Calculated properties

## (10$\bar{1}$1) Co$_7$Pt$_6$ surface (#166), thickness t = 4.0 Å
r2SCAN meta-GGA results
net magnetization: 1.29 μB per atom

## Re2SeTe3 (P-1), neutral Re-on-Se antisite, 36-atom cell
DD-RSH-CAM results
calculated largest eigenvalue gap in the neighborhood of the Fermi level: 0.683 eV
calculated electronic gap between occupied and empty levels: 0.683 eV
total magnetization of the cell: 3 μ_B
max. atomic spin moment m$_s$: 2.490 μ_B

## (010) ordered Mg$_{0.5}$Hg$_{0.5}$S surface (#8), thickness t = 6.2 Å
DFT (PBEsol) results
valence band maximum below the vacuum level: 5.92 eV

## Nb$_3$Ti$_5$C$_8$ (#160)
HSE06 hybrid DFT results
density of states within about 0.4 eV of the Fermi energy: 0.204 states/eV per atom

## (001) Sr$_5$Ga$_2$ surface (#15), thickness t = 12.1 Å
r2SCAN meta-GGA results
calculated band-gap energy: 0.00 eV

## Sr$_2$Pt$_4$NiSi$_3$ (#115)
r2SCAN meta-GGA results
density of states within about 0.4 eV of the Fermi energy: 0.640 states/eV per atom

## TiNb$_3$Co$_7$Cu (#160), Li on the Cu site (Li$_{\mathrm{Cu}}$), substitution level 1/4
r2SCAN meta-GGA results
density of states within about 0.4 eV of the Fermi energy: 1.288 states/eV per atom

## Ba3ZrRu2O9 (P63/mmc), neutral Ba vacancy (site 1 of 2), 30-atom cell
r2SCAN meta-GGA results
mean radial shift ⟨Δr⟩ of the defect's first neighbours (negative if inward): 0.035 Å
greatest distance moved by any host atom: 0.176 Å

## V5P3 (P63/mcm), Sb substituting for P, 1 in 12
HSE06 hybrid DFT results
density of states within about 0.4 eV of the Fermi energy: 0.545 states/eV per atom

## SrAlP$_2$O$_8$ (#12)
r2SCAN meta-GGA results
a-axis length: 7.995 Å
b: 5.094 Å
c-axis length: 7.282 Å
density: 3.415 g cm⁻³
mean NN distance: 1.640 Å
mean separation ⟨d⟩ between aluminum and its 6 closest neighbors: 1.874 Å

## Be$_6$Mn$_8$Si$_6$O$_{24}$SeS (#195)
optB88-vdW+U results
remark: not the ground state
max. atomic spin moment m$_s$: 4.645 μ_B

## V7Zn (R-3m)
HSE06 hybrid DFT results
density of states within about 0.4 eV of the Fermi energy: 0.739 states/eV per atom

## (100) CePtSi surface (#109), thickness t = 6.1 Å
HSE06 hybrid DFT results
remark: doubtful: it includes the strain energy of another functional's geometry
γ$_{surf}$: 1.60 J/m²

## CdHgOSe (#29)
MACE-MPA-0 (machine-learned potential) results
formation energy per atom: -0.59 eV per atom

## TaNb$_2$W$_2$Mo (#65)
DFT (PBEsol) results
cell volume per atom: 16.4 Å³/atom

## Al$_2$Se$_5$ (#12), atomically thin sheet, thickness 1 layer
rVV10 results
valence band maximum below the vacuum level: 5.56 eV